Simulation summary

tetragonal SrTi₂Ir₂ [I4/mmm] by r²SCAN -> Ti NQCC (absolute value) 24.5 MHz, highest ν_NQR(Ti) 5.26 MHz